Simulation summary

GGA-PBEsol predicts that rutile SnO$_{2}$ (remark: without LO-TO splitting) has a highest Γ-point phonon frequency of 737 cm-1. In experiments on it, the highest zone-centre phonon is 782 cm⁻¹ (rutile, single crystal, B2g, Raman active).